First-principles data

When rhombohedral NbS₂H (R3m) is calculated with HSE06+D3(BJ), the electron band mass is 0.61 m_0.

When monoclinic C₂₄H₁₆S₂ (P2₁/c) (pressure: 1.5 GPa) is calculated with SCC-DFTB+LJ (tight binding) (remark: doubtful), the electron band mass is 4.55 m_0.

We ran r2SCAN+rVV10 on Y2ScAlN4 (Pmmm) (remark: doubtful) and found that its electron band mass is 0.28 m_0.

We ran HSE06 on antifluorite Mg₂C (biaxially strained by -0.75% in the (001) plane) (remark: doubtful) and found that its electron band mass is 0.26 m_0.